We ran r²SCAN on F6K3Y (space group P2_1/c) and found that its electron effective mass mn* (density of states) is 0.58 m₀, its NC (300 K) is 1.1e+19 per cm³, its E_CB2 − E_CB1 is 1.58 eV, its hole mass is 24 m₀, its valence band DOS mass is 22 m₀ and its valence band effective density of states Nv at 300 K is 2.5e+21 per cm³.